spin-polarised G0W0@r2SCAN (with PBEsol+U's spin-orbit coupling added) gives VO in Pmmn (start: r²SCAN) a G0W0 quasiparticle band gap including spin-orbit coupling (r2SCAN starting point) of 2.34 eV, a CBM exchange splitting Δex (G₀W₀/r²SCAN + SOC) of 0.00 eV and an energy of the lowest unoccupied d level above the conduction band minimum (G0W0 on r2SCAN, with SOC) of 0.12 eV.

spin-polarised G0W0@r2SCAN (with r2SCAN+U's spin-orbit coupling added) predicts that infinite-layer CaCuO₂ (start: r²SCAN) has a G0W0 quasiparticle band gap including spin-orbit coupling (r2SCAN starting point) of 1.68 eV, a CBM exchange splitting Δex (G₀W₀/r²SCAN + SOC) of 0.00 eV and an energy of the lowest unoccupied d level above the conduction band minimum (G0W0 on r2SCAN, with SOC) of 0.00 eV.